Simulation summary

crystal; system; method; scissile I–C bond length in the transition structure [angstrom]; lower bound on the imaginary frequency of the transition state [cm-1]
bare bixbyite In2O3(111); etch step CF3I(g) → CF3 (on 1 O) + I (on 3 In) (CF3I breaking its C-I bond), 1.78 nm² cell; r2SCAN+rVV10; 2.85; 224